Simulation summary

| compound | symmetry | case | method | result |
|---|---|---|---|---|
| Fe2Ti8O19 | Amm2 | - | r2SCAN+U | formation enthalpy -2.96 eV atom⁻¹ |
| W2Te3 | P-1 | - | r2SCAN+rVV10 | volume per atom 26.6 Å3/atom |
| TiPtCu2 | Cm | - | r²SCAN | magnetic moment 0.00 μB per atom |
| CoGaAl2 | C2/m | - | r²SCAN | ρ_calc 5.31 g/cc; ΔE vs. competing phases 14 meV/atom; E_coh per atom 4.00 eV atom⁻¹; density of states at the Fermi level 0.23 per eV per atom |
| CuPt2ScO6 | P-1 | - | r²SCAN | ρ_calc 8.80 g/cc; ΔE vs. competing phases 58 meV/atom; E_coh per atom 5.07 eV atom⁻¹ |
| SrIr2As2 | I4/mmm | - | r²SCAN | magnetic moment 0.00 μB per atom |
| FeGeS2 | P-4 | - | r2SCAN+rVV10 | formation enthalpy -0.38 eV atom⁻¹ |
| RbAgFeF6 | Imma | - | r²SCAN | magnetic moment 0.00 μB per atom |
| Y4RuCd | F-43m | - | r²SCAN | modulus of rigidity 26 GPa; Young's modulus 69 GPa |
| YTiNb | P21/m | - | r²SCAN | ρ_calc 5.59 g/cc; ΔE vs. competing phases 66 meV/atom; E_coh per atom 5.01 eV atom⁻¹; density of states at the Fermi level 1.08 per eV per atom |
| Ti3Sn | Pm-3n | (310) slab | r²SCAN | specific surface energy 1.78 J/m2 |
| SrZnTe2 | P21/m | - | r²SCAN | magnetic moment 0.00 μB per atom |
| Cu2VS2 | P-3m1 | - | r2SCAN+rVV10 | largest atom-resolved magnetic moment 2.42 μB; saturation magnetization 0.00 T; energy by which FM order is favored over the best competing order -14 meV per magnetic atom |
| TaRh6Sb | P4/mmm | - | r²SCAN | magnetic moment 0.00 μB per atom |
| HfTiMn3Al | R3m | double counting: fixed, bands: pbesol, kelvin: 600 | PBEsol+DMFT at 600 K with a fixed double counting, paramagnetic | computed paramagnetic-phase band gap from dynamical mean-field theory 0.0 eV; mass enhancement m*/m from DFT+DMFT 2.30; DMFT-calculated electronic heat capacity coefficient per f.u. 38.8 mJ/(mol K²); DMFT long-time local moment along one axis in the paramagnetic state, maximum over sites 1.24 μB; maximum DMFT instantaneous local moment √⟨m_z²⟩ 2.44 μB |
| ZrNb2O5 | P-1 | no spin | r²SCAN | computed bandgap 0.00 eV |
| TaNbC2 | R-3m | - | r²SCAN | modulus of rigidity 224 GPa; Young's modulus 547 GPa |
| Ca3LaGaSb4 | Immm | - | r²SCAN | volume per atom 32.0 Å3/atom |
| NbCrP3 | Cmc21 | - | r2SCAN+rVV10 | volume per atom 14.7 Å3/atom |
| Al2WO5 | Pnnm | - | r²SCAN | ρ_calc 5.59 g/cc; ΔE vs. competing phases 90 meV/atom; E_coh per atom 6.44 eV atom⁻¹ |
| KLi2(OH)3 | P21/m | - | the RPA on the volume (on r2SCAN's orbitals) | RPA equilibrium volume 9.50 Å3/atom |
| Na4Mn2Sc3RhS10 | P3m1 | - | r²SCAN | ρ_calc 3.20 g/cc; ΔE vs. competing phases 16 meV/atom; E_coh per atom 4.50 eV atom⁻¹ |
| manganese(VI) oxide (MnO3) | P2/c | - | GGA-PBEsol | formation enthalpy -1.06 eV atom⁻¹ |
| Zr3O7 | Pmmn | - | r2SCAN+rVV10 | ρ_calc 5.44 g/cc; ΔE vs. competing phases 47 meV/atom; E_coh per atom 7.17 eV atom⁻¹ |